crystal; symmetry; system; functional; r_min(Cd–Se), charge state q = -1 [Å]; off-center distance of the Cd dopant, charge state -1 [Å]
monoclinic As2Se3; C2/m, #12; cadmium incorporated on the arsenic sublattice, 4i lattice site, nearest-neighbour shell of 6 Se atoms, mean separation 2.68 Å; r2SCAN+rVV10; 2.72; 0.09